When an O atom (bonded to 2 Ga and 2 Zn; 3.61 Å from the defect) at an O vacancy (charge +2; the missing O was bonded to 2 Ga and 2 Zn; nearest metals Ga at 2.5 Å, Zn at 2.6 Å, Zn at 3.0 Å, Ga at 3.1 Å and Zn at 3.1 Å) in amorphous Ga-Zn oxide (Ga:Zn = 1:1) is calculated with r2SCAN meta-GGA (remark: such values missed their lab check; a learned potential made the glass), the NQCC C_Q for ¹⁷O is -3.28 MHz and the electric field gradient asymmetry parameter is 0.51.
We ran r²SCAN with semicore states on an O atom (bonded to 1 Ga and 2 Zn at 1.83 to 1.94 Å) in amorphous ternary oxide containing gallium and zinc in a mole ratio of 1 to 5 (melt-quench model no. 2, without defects) (remark: such values missed their lab check; a learned potential made the glass) and found that its NQCC C_Q for ¹⁷O is 4.85 MHz.
When an O atom (bonded to 1 Ga and 2 Zn; 3.13 Å from the defect) at interstitial H (charge -1; as H on metal; nearest metals Zn at 1.6 Å, Zn at 1.7 Å, Ga at 3.7 Å, In at 3.8 Å and Zn at 3.9 Å) in a-InGaZnO4 (low density, 4.75 g/cc) is calculated with r2SCAN meta-GGA (remark: such values missed their lab check; a learned potential made the glass; usually not the lowest form at this charge; includes a lasting rearrangement of the glass), the NQCC C_Q for ¹⁷O is 5.10 MHz and the electric field gradient asymmetry parameter is 0.35.
We ran HSE06 on r²SCAN geometries on an O atom (neighbours Ga at 1.86 Å (which has 4 O), Ga at 1.88 Å (4 O), Ga at 1.88 Å (4 O); 2.98 Å from the defect) at an O vacancy holding one H (charge +1; as H on metal; the missing O was bonded to 1 In, 1 Ga and 1 Zn; nearest metals Zn at 1.8 Å, In at 2.2 Å, Ga at 2.7 Å, Zn at 3.3 Å and Zn at 3.7 Å) in amorphous multicomponent oxide with In, Ga and Zn cations in a mole ratio of 1:3:2 (remark: such values missed their lab check; a learned potential made the glass) and found that its NQCC C_Q for ¹⁷O is 5.77 MHz and its electric field gradient asymmetry parameter is 0.22.
We ran r2SCAN meta-GGA on an O atom (bonded to 2 In, 1 Ga and 1 Zn; 2.74 Å from the defect) at an O vacancy (charge 0; the missing O was bonded to 1 In and 2 Ga; nearest metals Ga at 1.6 Å, In at 1.7 Å, Ga at 2.4 Å, Zn at 2.6 Å and In at 3.4 Å) in amorphous multicomponent oxide with In, Ga and Zn cations in a mole ratio of 3:1:1 (remark: such values missed their lab check; a learned potential made the glass) and found that its NQCC C_Q for ¹⁷O is -2.07 MHz and its electric field gradient asymmetry parameter is 0.86.
We ran r2SCAN meta-GGA on an O atom (bonded to 3 In at 2.05 to 2.09 Å) (the higher in coupling of 2 such) in non-crystalline In2O3 (melt-quench model no. 2, without defects) (remark: such values missed their lab check; a learned potential made the glass) and found that its NQCC C_Q for ¹⁷O is 5.90 MHz and its electric field gradient asymmetry parameter is 0.56.
We ran HSE06 on r²SCAN geometries on an O atom (bonded to 3 In and 1 Zn; 2.71 Å from the defect) at interstitial H (charge -1; as a hydroxyl; nearest metals Zn at 2.5 Å, In at 2.5 Å, In at 2.5 Å, In at 2.7 Å and Zn at 2.9 Å) in amorphous multicomponent oxide with In, Ga and Zn cations in a mole ratio of 4:2:3 (remark: such values missed their lab check; a learned potential made the glass; it may ionize in a larger cell; metals trap two of the electrons, and in HSE06 such forms are almost never as stable as charge +1) and found that its NQCC C_Q for ¹⁷O is 2.30 MHz.
We ran HSE06 on r²SCAN geometries on an O atom (bonded to 2 In, 1 Ga and 1 Zn; 2.83 Å from the defect) at an O vacancy holding two H (charge 0; as two H on metals; the missing O was bonded to 2 In and 1 Zn; nearest metals In at 2.1 Å, In at 2.1 Å, Zn at 2.2 Å, In at 3.2 Å and Zn at 3.2 Å) in amorphous multicomponent oxide with In, Ga and Zn cations in a mole ratio of 5:1:3 (remark: such values missed their lab check; a learned potential made the glass) and found that its NQCC C_Q for ¹⁷O is 2.90 MHz.